DFT results

compound & case & functional & remark & segregation energy at the most stable site, relative to an interstitial site in bulk WSi$_{2}$ (negative = favourable) [eV] \\
\hline
C11b-WSi$_{2}$ (112)[1$\bar{1}$0] STGB with interstitial C & 0.82 nm² per solute atom & RPBE & not checked against measurements & -2.09 \\
interstitial C at the coincidence interface of tetragonal WSi2(110) with Ta-terminated WC-type TaN(0001) & one solute atom per 0.71 nm², matched at 4:9 surface cells, rotated by 0.2°, TaN strained by 3.1% and 2.3% & DFT-PBEsol & not checked against measurements; an idealized interface, with no sites tried inside the TaN & -4.28 \\